We ran PET-OMat-S (machine-learned potential) on P_{Te} in In4BiTe2 in I41/amd (1 in 8) and found that its ΔE_sub is 0.76 eV.
We ran HSE06 hybrid DFT on Pt_{Fe} in LiLa2FeO6 in R-3 (1 in 4) (remark: not the ground state) and found that its ΔE_sub is 2.93 eV.
When S substituting for F (site 3 of 3) in Ge2SnF8 in C2/m (1 in 24) is calculated with MS1 (remark: doubtful: it includes the strain energy of another functional's geometry), the ΔE_sub is 3.87 eV.
When Ca substituting for Mg in MgZrRhZn in F-43m (1 in 8) is calculated with r2SCAN meta-GGA, the ΔE_sub is 0.89 eV.
When Cl_{C} (6-fold site) in rhombohedral Al4C3 (1 in 21) is calculated with rev-vdW-DF2 (remark: doubtful: it includes the strain energy of another functional's geometry), the ΔE_sub is 3.34 eV.
We ran HSE06 hybrid DFT on Ir_{Ge} in D019 Mn3Ge (1 in 6) (remark: doubtful: it includes the strain energy of another functional's geometry) and found that its ΔE_sub is 0.09 eV.
We ran r2SCAN+D4 on Ga substituting for B in CuHg2BSe4 in I-4 (1 in 5) and found that its ΔE_sub is -1.39 eV.
We ran r2SCAN+D3(BJ)-ATM on Al_{Cu} in orthorhombic CuGeO3 (1 in 8) (remark: not the ground state) and found that its ΔE_sub is -5.03 eV.
We ran DFT-LDA on I substituting for Te (site 2 of 4) in HfTiTe4 in P-3m1 (1 in 24) (remark: doubtful: it includes the strain energy of another functional's geometry) and found that its ΔE_sub is -0.67 eV.
We ran SevenNet-l3i5 (machine-learned potential) on O_{N} (next to 2 In and 4 Sc) in YSc2In3N6 in Pmmm (1 in 12) and found that its ΔE_sub is -2.77 eV.
When Zn_{In} in Pt4In in C2/c (1 in 6) is calculated with r2SCAN meta-GGA, the ΔE_sub is 0.39 eV.
We ran GGA-PBEsol on I_{Te} in Y2TeSe in P4mm (1 in 8) and found that its ΔE_sub is 0.90 eV.
When Cl_{S} (site 3 of 3) in La3TiAlS7 in P63 (1 in 14) is calculated with r2SCAN+rVV10 (remark: doubtful: it includes the strain energy of another functional's geometry), the ΔE_sub is 0.02 eV.
We ran MACE-MPA-0 (machine-learned potential) on Co_{Cu} in LaNi4Cu in F-43m (1 in 4) and found that its ΔE_sub is 1.05 eV.
When Ti_{Zr} in ZrNb3C3 in R3m (1 in 4) is calculated with rMS-RPBEl (remark: doubtful: it includes the strain energy of another functional's geometry), the ΔE_sub is -0.09 eV.
When Be substituting for Mg in MgGeAs2 in I-42d (1 in 10) is calculated with r2SCAN meta-GGA, the ΔE_sub is 0.96 eV.
We ran HSE06 hybrid DFT on Cd substituting for Ga in Ca2InGaN2 in P4mm (1 in 4) (remark: doubtful) and found that its ΔE_sub is 1.17 eV.
When In_{Mg} in Mg2Pt9Ag in P4/mmm (1 in 8) is calculated with r2SCAN meta-GGA, the ΔE_sub is 0.94 eV.
When In_{Al} in Ca2AlGeP in P-1 (1 in 6) is calculated with HSE06 hybrid DFT, the ΔE_sub is 0.61 eV.
We ran GGA-PBEsol on Mn_{Ta} in TaNb2Al in P4/mmm (1 in 8) and found that its ΔE_sub is 0.88 eV.
We ran GGA-PBEsol on Ta_{Hf} in Hf4RuRh3 in I4/mmm (1 in 16) and found that its ΔE_sub is 1.18 eV.
When O_{N} (site 2 of 8) in In3GaAl4N8 in P3m1 (1 in 32) is calculated with MACE-MPA-0 (machine-learned potential), the ΔE_sub is -2.19 eV.
We ran SCAN+rVV10 on Lu_{Nb} in InNbO4 in P2/c (1 in 4) (remark: doubtful: it includes the strain energy of another functional's geometry) and found that its ΔE_sub is 3.69 eV.
When As_{Te} in NbTeBr3 in P2/c (1 in 8) is calculated with mBEEF (remark: doubtful: it includes the strain energy of another functional's geometry), the ΔE_sub is 0.53 eV.